First-principles data

* L12 FePd3 (space group Pm-3m), at 2.5 GPa: r2SCAN+SOC density of states within about 0.2 eV of the Fermi level 0.639 states/eV per atom, largest spin moment on one atom 3.491 μB, largest orbital moment on one atom, in size 0.060 μB; vs observed: FePd3 (Cu3Au type, Pm-3m) at ambient pressure: ordered moment 2.72 μB (for Fe, ordered state)
* AgZn3Ba2 (space group R-3m): DFT-PBEsol density of states within about 0.2 eV of the Fermi level 0.880 states/eV per atom, shear modulus (Hill average) 10.20 GPa, Young's modulus (Hill average) 28.14 GPa, elastic constant C11 47.64 GPa, elastic constant C12 34.19 GPa, elastic constant C13 33.34 GPa
* Hf4ZnC2S (space group P-6m2): DFT (LDA) density of states within about 0.2 eV of the Fermi level 0.503 states/eV per atom
* NbNiP2 (space group P6_3/mmc): r2SCAN+rVV10 density of states within about 0.2 eV of the Fermi level 0.390 states/eV per atom